formula  space group  system  theory  B off-centering distance d_off [Å]
wurtzite BeO  P63mc  B on O's site, charge -3  r²SCAN  0.23